First-principles data

Q: What does r²SCAN ΔSCF on r²SCAN+rVV10 geometries give for a surface O atom (bonded to 4 La; 0.7 Å below the adsorbate-free surface's top heavy atom) beside intact adsorbed acetylacetone (enol) on La2O3(0001) (hexagonal phase, clean surface) (coverage 0.83 per nm²) (remark: its lab check passed, but had no case like this; the substrate's O line converged slowly; at best metastable, as a reacted form is lower; a little less sure, as it converged slowly)?
A: The core-level O 1s binding-energy shift (relative to the substrate's own line) is -0.11 eV and the final-state (screening) part of the O 1s shift (relative to the substrate's own line) is 0.11 eV.

Q: What does r²SCAN+rVV10 give for the etch step (*Si)SiBr3 + Br(g) → *Si• + SiBr4(g) (Br• breaking the last Si-Si back bond; once the site has reacted with 2 HBr) on Si(111) capped by a monolayer of H, one on each topmost Si (1.15 nm² cell) (remark: this method missed its lab check on barriers; semilocal DFT tends to lower or remove radicals' barriers; the path was followed in a higher electronic state)?
A: The activation barrier (from the adsorbed state) is 0.59 eV and the reverse barrier (from the adsorbed products) is 2.76 eV.

Q: What does transition-state theory on r²SCAN+rVV10 give for the ligand transfer F* + CH3COCl → Cl* + CH3COF, which hands Cl to a top Zr atom (originally bonded to 6 F) on β-ZrF4 (100) facet (1.54 nm² cell) (remark: this method missed its lab check on barriers; a higher saddle may lie on the way; a lower path may exist; the products lie above the transition state)?
A: The log10 of the rate of crossing the barrier in s⁻¹ (from the gas at 1 Torr, per free site, 250 °C) is 2.9, the log10 of the rate of crossing the barrier in s⁻¹ (from the gas at 1 Torr, per free site, 350 °C) is 2.5, the log10 of the rate constant of crossing the barrier in s⁻¹ (from the adsorbed state, 150 °C) is 1.4, the log10 of the rate constant of crossing the barrier in s⁻¹ (from the adsorbed state, 250 °C) is 3.7 and the log10 of the rate constant of crossing the barrier in s⁻¹ (from the adsorbed state, 350 °C) is 5.2.

Q: What does DFT-PBEsol give for one adsorbed tantalum atom at a step with a triangular microfacet (B type) on the (111) surface of rhodium (remark: the same calculation in r2SCAN+rVV10 missed its lab check on metal adatoms; one such structure, met by chance)?
A: The adsorption energy from the free atom, once it has entered or rearranged the surface is -9.979 eV.

Task: estimate the binary-encounter-Bethe (BEB) theory on G0W0 levels//ωB97X-D3(BJ) result for gaseous In(OMe) (name: methoxoindium) (remark: not checked against measurements).
Answer: electron-impact ionization rate coefficient (Maxwellian electrons, kT = 2 eV) 4.2e-16 m³/s, electron-impact ionization rate coefficient (Maxwellian electrons, kT = 3 eV) 2.8e-15 m³/s, electron-impact ionization rate coefficient (Maxwellian electrons, kT = 5 eV) 1.5e-14 m³/s and electron-impact ionization rate coefficient (Maxwellian electrons, kT = 10 eV) 7.1e-14 m³/s

Q: What does LAK with a full core hole on r²SCAN geometries give for an O atom (neighbours Ga at 1.83 Å (which has 4 O), Zn at 2.00 Å (5 O), In at 2.38 Å (6 O), In at 2.38 Å (5 O); 2.33 Å from the defect) at an O vacancy (charge +2; the missing O was bonded to 1 In, 1 Ga and 2 Zn; nearest metals Ga at 2.3 Å, Zn at 2.3 Å, Zn at 2.5 Å, In at 2.6 Å and Zn at 3.1 Å) in amorphous In-Ga-Zn oxide (In:Ga:Zn = 3:2:1) (remark: such values missed their lab check; a learned potential made the glass)?
A: The shift of the onset of the O K-edge absorption (relative to the same atom without the defect) is 0.02 eV and the shift of the centroid of the O K-edge absorption (relative to the same atom without the defect) is -0.38 eV.

Task: estimate the r²SCAN+rVV10 result for the reaction SiH4(g) → SiH3* + H* (dissociative adsorption; SiH3 goes to the P atom and H to the In atom) at two top atoms that face each other across a trough (bare In and bare P) on bare (110) face of InP (1.47 nm² cell).
Answer: length of the new Si-P bond in the product 2.25 Å and length of the new H-In bond in the product 1.74 Å

Task: estimate the r²SCAN+rVV10//rev-vdW-DF2 result for the reaction CH3CH(CH3)OH* → CH3CH(CH3)O* + H* on Mo(110) precovered with 1.8 CH2CHCHCH2 per nm² (1.12 nm² cell) (remark: the same calculation in rev-vdW-DF2 missed its lab check on clean surfaces' barriers; the layer has a lower arrangement that the search missed).
Answer: activation barrier from the adsorbed reactant 0.32 eV and energy of the transition state less that on the clean surface, both relative to the gas 0.27 eV

Task: estimate the ωB97M-V//ωB97X-D3(BJ) result for gaseous LaCl3(CO) (name: carbonyltrichlorolanthanum) (remark: not checked against measurements).
Answer: vertical ionization energy 11.11 eV, adiabatic ionization energy 10.01 eV, vertical electron affinity 0.60 eV, adiabatic electron affinity 1.75 eV and anion vertical detachment energy 2.56 eV

Task: estimate the r²SCAN with HSE06 band edges result for the Nb_Ga defect in zincblende gallium phosphide [No. 216] (remark: less sure for a partly filled d or f shell; a charge may not be stable).
Answer: transition level above valence band (+2/+1) 0.10 eV and transition level below conduction band (+2/+1) 2.16 eV

Q: What does r²SCAN with semicore states give for an O atom (bonded to 2 In, 1 Ga and 1 Zn at 1.93 to 2.21 Å) in amorphous InGaZnO_x (In/Ga/Zn molar ratio 2/3/1) (defect-free, quenched sample 5) (remark: such values missed their lab check; a learned potential made the glass)?
A: The quadrupole coupling C_Q of ¹⁷O is -2.11 MHz.

Q: What does PBEsol on HSE06 geometries give for Sc on Hf's site next to Sn on Hf's site in monoclinic HfO2 [P21/c] (charge 0, spin 1/2, about C1 symmetry)?
A: The net spin on all the Hf atoms is -0.04 electrons, the net spin on all the O atoms is 1.05 electrons, the net spin on all the Sc atoms is -0.01 electrons and the net spin on all the Sn atoms is 0.00 electrons.